CdBeGe₂As₄ [I4̄]
functional: HSE06
calculated min. direct gap: 1.10 eV
calculated band gap with SOC: 0.90 eV
density: 5.24 g/cc
energy above the lowest-energy combination of other phases: 41 meV per atom

TiCdTeO₆ [P312]
functional: HSE06
calculated min. direct gap: 4.37 eV
calculated band gap with SOC: 3.88 eV
density: 5.73 g/cc
energy above the lowest-energy combination of other phases: -11 meV per atom

BiY₃O₇ [Cmcm]
functional: r²SCANh
calculated min. direct gap: 3.09 eV
calculated band gap with SOC: 2.89 eV
density: 6.47 g/cc
energy above the lowest-energy combination of other phases: 10 meV per atom

Mn₆Sr₇O₁₉ [C2/m]
functional: HSE06
calculated min. direct gap: 3.80 eV